Calculated properties

monoclinic nickel tungsten oxide (NiW<sub>2</sub>O<sub>6</sub>) [P2<sub>1</sub>/c, monoclinic] by HSE06 -> calculated electronic band gap 1.93 eV